DFT results

Q: What does DFT (r2SCAN) give for NiPrB<sub>4</sub> in I4/mmm?
A: The L* is 73, the colour parameter a* is 2, the yellowness (b*) is 7 and the C*<sub>ab</sub> is 7.

Task: estimate the DFT (r2SCAN) result for AgTi<sub>3</sub>N in Cmcm.
Answer: L* 78, colour parameter a* 2, yellowness (b*) 4 and C*<sub>ab</sub> 4

Q: What does DFT (r2SCAN) give for In<sub>2</sub>Ir<sub>2</sub>B in Immm?
A: The shear elastic modulus is 68.9 GPa, the elastic modulus is 181 GPa, the Poisson ratio (ν) is 0.32, the density is 13 g cm⁻³, the bulk modulus B is 164 GPa and the universal anisotropic index is 0.56.

Q: What does hybrid DFT (HSE06) give for Rb2KF6 in Pm, no. 6?
A: The size of the largest magnetic moment inside any fluorine atomic sphere is 0.49 μ_B.